{"compound": "Zn2Cd4SeTe5", "space_group": "No. 156", "method": "revPBE0", "volume per atom [Å^3/atom]": 32.6}
{"compound": "MgZnO2", "space_group": "P4/nmm", "system": "at 8 GPa", "method": "WC", "volume per atom [Å^3/atom]": 9.2}
{"compound": "SnSi7", "space_group": "I-42m", "system": "-1% biaxial strain in the (001) plane", "method": "rev-vdW-DF2", "volume per atom [Å^3/atom]": 21.6}
{"compound": "ordered Zr0.5Ti0.5TaGe", "space_group": "No. 107", "method": "GAM", "volume per atom [Å^3/atom]": 17.9}